a 5-layer stack of WS2 in AbA BcB CbC BcB AbA stacking (atomic planes listed from the bottom, A/B/C for anions and a/b/c for cations) was studied in DFT-LDA (remark: not checked against measurements), where its VB edge position relative to E_vac on the upper side equals -5.219 eV and its conduction band minimum relative to the top vacuum level equals -4.276 eV.
the transformation of Mo(O)2(OH)(OMo(O)2(OH)) into Mo(O)2(OH)(ONH2) and Mo(O)2(OH)2 by reaction with NH2OH under aqueous conditions (solutes in molecular (undissociated) form, 1 M in pure water, implicit solvation only) was studied in PBE0-D3(BJ)/SMD//B3LYP-D4 (remark: checked against only a few measurements), where its Gibbs free energy of reaction at 25 °C equals -23.5 kJ/mol.
Within r²SCAN-D4//ωB97X-D3(BJ), AlH(CH3)2 + SiH2I2 → AlH(CH3)I + SiH2ICH3 (gas-phase ligand exchange) (remark: not checked against measurements) is found to have an enthalpy of reaction at 298 K of -86.0 kJ/mol.
Within optB88-vdW//rev-vdW-DF2, the reaction HCHO(a) → CH2(a) + O(a) on RhSi(011) in the MnP structure with Si termination (axes b < a < c) (remark: not checked against measurements) is found to have an energy of reaction with all species adsorbed separately of 0.27 eV.
Within ωB97X-D3(BJ), the initial complex formed between SiH3N(CH3)2 and HCl in the gas phase before protolytic cleavage to SiH3Cl and HN(CH3)2 (S = 0) is found to have an entropy relative to the separated reactants at 298 K and 1 bar of -130.8 J/(mol K) and a Hirshfeld partial charge summed over the first reactant's atoms of 0.16 e.
The band of the antisymmetric deformation of CH3 bonded to N (the higher in wavenumber of 2 such; 3 modes per cell) at the reacting site after the step O-H* + Hf(NEtMe)4 → O-Hf(NEtMe)3* + HNEtMe on Si(100)-2×1 saturated with one OH and one H per dimer (OH groups aligned on one side of the row) (lateral cell size 1.2 nm²) was studied in GGA-PBEsol (remark: the product may have lower forms), where its intensity-weighted band centre (harmonic) equals 1436 cm⁻¹.
The reaction SiH(NMe2)3 → SiH(NMe2)2* + NMe2* (SiH(NMe2)3 = tris(dimethylamino)silane) on clean Cu(111) surface (lateral cell area: 0.88 nm²) was studied in optB88-vdW//r²SCAN+rVV10 (remark: r2SCAN+rVV10 missed its lab check on barriers), where its activation barrier relative to the adsorbed state equals 1.04 eV and its ΔE_TS (vs. separated reactants) equals 0.13 eV.
Within transition-state theory on r²SCAN-D4//PBE0-D3(BJ), the gas-phase reaction Ge(NEtMe)4 → GeH(NEtMe)3 + MeN=CHMe (remark: not checked against measurements) is found to have a decadic logarithm of k∞ in s⁻¹ at a temperature of 200 °C of -16.1, a decadic logarithm of k∞ in s⁻¹ at a temperature of 300 °C of -10.9 and a decadic logarithm of k∞ in s⁻¹ at a temperature of 400 °C of -7.2.
Within r2SCAN meta-GGA, a Zn atom (with a share of the trapped electrons; neighbours O at 1.93, 2.00 and 2.07 Å; nearest metal Ga at 2.33 Å; 2.52 Å from the defect) at interstitial H (charge -1; as a hydroxyl; nearest metals Ga at 2.5 Å, Zn at 2.5 Å, Ga at 2.6 Å, In at 3.0 Å and Zn at 3.4 Å) in amorphous In-Ga-Zn-O (In:Ga:Zn = 1:3:2) (remark: such values missed their lab check; a learned potential made the glass; metals trap two of the electrons, and in HSE06 such forms are almost never as stable as charge +1) is found to have a ⁶⁷Zn C_Q of -17.7 MHz and an EFG tensor asymmetry of 0.84.
Within PBEsol on HSE06 geometries, the V_O–V_Si complex in alpha-quartz silica (charge +1, spin 1/2, about C1 symmetry, nucleus: Si with 4 O at 1.60 to 1.64 Å, 4.33 Å from the atom with the most spin) (remark: this charge is never the stable one; the isotropic part lacks core polarization) is found to have an A_iso(²⁹Si) of 1.99 MHz and a ²⁹Si anisotropic hyperfine parameter b (with A∥ = a + 2b) of -0.28 MHz.
The reaction Hf(NMe2)4 → C8H23HfN4* + H* (by C-H scission; Hf(NMe2)4 = tetrakis(dimethylamido)hafnium) at a full inhibitor layer of 1,3-dimethylimidazol-2-ylidene (bound by IMe → C5H7N2* + ½ H2; 3.4 per nm²), less one molecule per cell, on clean W(110) surface (in-plane cell area 1.48 nm², pressure of the gas 10 Pa) was studied in transition-state theory on optB88-vdW//r²SCAN+rVV10 (remark: not checked against measurements; assumes that the H is carried off; with estimated vibrations), where its log10 of the site-normalised net rate (s⁻¹) at 150 °C, parallel reactions not considered equals -0.8, its log10 of the site-normalised net rate (s⁻¹) at 250 °C, parallel reactions not considered equals -2.0 and its log10 of the site-normalised net rate (s⁻¹) at 350 °C, parallel reactions not considered equals -2.7.
Within scalar-relativistic r²SCAN, the isolated neutral Si–Ba diatomic system (lowest electronic state found, unrestricted calculation) is found to have a S² expectation value at an internuclear distance of 2 Å of 0.00, a S² expectation value at an internuclear distance of 2.2 Å of 0.00 and a S² expectation value at an internuclear distance of 2.4 Å of 2.01.